DFT results

[PBE] SiO₂ [Pna2₁], under +1.5% shear between [100] and [010]: energy relative to the unstrained cell = 0.312 meV/atom, shear stress = 0.429 GPa
[SevenNet-0+D3(BJ) (machine-learned potential)] CuSe₂O₅ [C2/c], -0.75% isotropic strain within the (010) plane (remark: not the ground state): energy relative to the unstrained cell = 0.171 meV/atom, mean in-plane stress, positive in tension = -0.279 GPa
[PBE] Sn3Ge3N8 [R3], -0.8% biaxial strain in the (0001) plane: energy relative to the unstrained cell = 1.539 meV/atom, mean in-plane stress, positive in tension = -2.060 GPa
[EAM (force field)] WMo3 [Pmma], +1.2% uniaxial strain along [001]: energy relative to the unstrained cell = 2.343 meV/atom, uniaxial stress, positive in tension = 3.986 GPa
[PET-OMAD-S (machine-learned potential)] MgCdZn₂S₄ [P3m1], ε_[0001] = -1%, uniaxial: energy relative to the unstrained cell = 0.586 meV/atom, uniaxial stress, positive in tension = -0.874 GPa
[MEAM (force field)] Co₂Ni₅Al₇ [P2/m], +2.4% isotropic strain within the (010) plane: energy relative to the unstrained cell = 8.843 meV/atom, mean in-plane stress, positive in tension = 4.395 GPa
[SevenNet-0 (machine-learned potential)] MgB2TiO6 [R-3], +1.6% biaxial strain in the (11-20) plane, other dimensions held: energy relative to the unstrained cell = 4.176 meV/atom, mean in-plane stress, positive in tension = 4.289 GPa
[MACE-MPA-0 (machine-learned potential)] HfZrO₄ [P-4m2], -1.5% isotropic strain within the (001) plane: energy relative to the unstrained cell = 8.956 meV/atom, mean in-plane stress, positive in tension = -8.455 GPa
[r2SCAN] AgAl [Pmmn], +2.4% biaxial strain in the (010) plane, other dimensions held (remark: doubtful: it includes the strain energy of another functional's geometry): energy relative to the unstrained cell = 26.60 meV/atom
[r2SCAN] GeSiO₄ [I-4], +1.2% isotropic strain within the (110) plane: energy relative to the unstrained cell = 0.750 meV/atom, mean in-plane stress, positive in tension = 0.931 GPa
[PET-OMat-S (machine-learned potential)] Ga₂NP [P3m1], +1.5% [11-20] uniaxial strain, lateral dimensions fixed: energy relative to the unstrained cell = 1.925 meV/atom, uniaxial stress, positive in tension = 2.496 GPa
[PET-OMat-S (machine-learned potential)] LaCu₂ [P6/mmm], -1.5% biaxial strain in (11-20), no Poisson relaxation: energy relative to the unstrained cell = 4.166 meV/atom, mean in-plane stress, positive in tension = -2.182 GPa
[PBE+D3(BJ)] Sr₂CuO₂I₂ [I4/mmm], ε_[110] = -0.8%, uniaxial: energy relative to the unstrained cell = 0.522 meV/atom, uniaxial stress, positive in tension = -0.882 GPa
[PET-OMat-S (machine-learned potential)] La₂AuZn [P4/mmm], +2.4% biaxial strain in (001), no Poisson relaxation: energy relative to the unstrained cell = 11.54 meV/atom, mean in-plane stress, positive in tension = 2.738 GPa
[MACE-MPA-0+D3(BJ) (machine-learned potential)] Sr2ScNbO6 [I4/m], +3% uniaxial strain along [100]: energy relative to the unstrained cell = 7.141 meV/atom, uniaxial stress, positive in tension = 5.722 GPa
[EAM (force field)] Ti₃TaAl₈ [Imm2], -1% isotropic strain within the (010) plane (remark: doubtful: it relaxed to a cell whose proportions differ from the given one's by over 8%): energy relative to the unstrained cell = 0.640 meV/atom, mean in-plane stress, positive in tension = -0.618 GPa
[PBEsol] RbCdSb [P4/nmm], -1.2% biaxial strain in the (001) plane: energy relative to the unstrained cell = 1.763 meV/atom, mean in-plane stress, positive in tension = -0.626 GPa
[PBE+U] tausonite (SrTiO₃), ε_[111] = +2.4%, uniaxial: energy relative to the unstrained cell = 5.586 meV/atom, uniaxial stress, positive in tension = 6.122 GPa
[rigid-ion Morse (force field)] GeSi₂O₆ [C222], ε_[001] = +3%, uniaxial: energy relative to the unstrained cell = 3.779 meV/atom, uniaxial stress, positive in tension = 2.834 GPa
[PET-OMat-S (machine-learned potential)] NbMoN₂ [Pmm2], -3.6% biaxial strain in (001), no Poisson relaxation: energy relative to the unstrained cell = 79.55 meV/atom, mean in-plane stress, positive in tension = -36.19 GPa
[PBE] YLuO₃ [R32], +2% isotropic strain within the (11-20) plane: energy relative to the unstrained cell = 7.342 meV/atom, mean in-plane stress, positive in tension = 4.191 GPa
[rigid-ion Morse (force field)] MgZnO2 [Cm], +4.5% uniaxial strain along [001], other dimensions held: energy relative to the unstrained cell = 13.17 meV/atom, uniaxial stress, positive in tension = 7.776 GPa
[PBE] ZnO, ε_[1-100] = +0.8%, uniaxial: energy relative to the unstrained cell = 0.308 meV/atom, uniaxial stress, positive in tension = 0.950 GPa
[PET-OMAD-S+D3(BJ) (machine-learned potential)] InGa₂AlAs₄ [P-4m2], ε_[100] = -1.2%, uniaxial: energy relative to the unstrained cell = 0.908 meV/atom, uniaxial stress, positive in tension = -1.069 GPa
[PET-OMat-S (machine-learned potential)] antiperovskite Co₃SnC, +2.4% biaxial strain in (001), no Poisson relaxation: energy relative to the unstrained cell = 17.30 meV/atom, mean in-plane stress, positive in tension = 9.529 GPa
[PBEsol] pyrochlore Ca₂Nb₂O₇, -0.5% isotropic strain within the (110) plane: energy relative to the unstrained cell = 0.682 meV/atom, mean in-plane stress, positive in tension = -1.590 GPa
[PBEsol] InGaN2 [P-4m2], +1.8% shear strain between [110] and [001]: energy relative to the unstrained cell = 1.408 meV/atom, shear stress = 1.897 GPa
[PET-OMAD-S+D3(BJ) (machine-learned potential)] Cs2TlBiBr6 [Fm-3m], -2.4% biaxial strain in the (001) plane, other dimensions held: energy relative to the unstrained cell = 8.394 meV/atom, mean in-plane stress, positive in tension = -1.562 GPa
[PBEsol] CdZn₂S₂Te [P3m1], -0.5% isotropic strain within the (11-20) plane: energy relative to the unstrained cell = 0.472 meV/atom, mean in-plane stress, positive in tension = -0.517 GPa
[GFN1-xTB (tight binding)] InGaP₂ [P3m1], +1.6% isotropic strain within the (0001) plane: energy relative to the unstrained cell = 5.280 meV/atom, mean in-plane stress, positive in tension = 2.156 GPa
[SevenNet-0+D3(BJ) (machine-learned potential)] ScInGa2O6 [Cm], -1% biaxial strain in the (001) plane: energy relative to the unstrained cell = 1.372 meV/atom, mean in-plane stress, positive in tension = -1.806 GPa
[Tersoff (force field)] SiGe [R-3m], +2% biaxial strain in the (0001) plane: energy relative to the unstrained cell = 10.27 meV/atom, mean in-plane stress, positive in tension = 3.757 GPa